[PBE0] K2NiF4-type Rb2ZnF4 (I4/mmm): calculated smallest direct gap = 8.565 eV
[DD-RSH-CAM] ScSbSe₃ (No. 11): calculated smallest direct gap = 1.571 eV